Calculated properties

Task: estimate the PBEsol on HSE06 geometries result for the complex formed by a missing oxygen atom and titanium replacing hafnium in monoclinic HfO₂ (P2₁/c) (charge 0, spin 1, on the O site with 3 Hf at a mean 2.08 Å, about C1 symmetry, nucleus: Hf with 6 O at 2.01 to 2.24 Å, 3.35 Å from the atom with the most spin) (remark: hardly checked against measurements for such a metal; the isotropic part lacks core polarization).
Answer: isotropic hyperfine coupling constant of ¹⁷⁷Hf 25.8 MHz and b(¹⁷⁷Hf) in A∥ = a + 2b 4.04 MHz